eta-Ti<sub>3</sub>NiAl<sub>2</sub>O, neutral aluminum vacancy defect (Vac<sub>Al</sub>), Al-rich conditions by r²SCAN → defect formation enthalpy ΔH<sub>f</sub> 3.33 eV
sudovikovite (PtSe<sub>2</sub>), neutral selenium vacancy defect (Vac<sub>Se</sub>), Se-rich conditions by r2SCAN+rVV10 → defect formation enthalpy ΔH<sub>f</sub> 2.14 eV